When CaZn3Se3Te (space group R3m) is calculated with r2SCAN, the hole mass (harmonic mean over directions) is 0.318 m_e.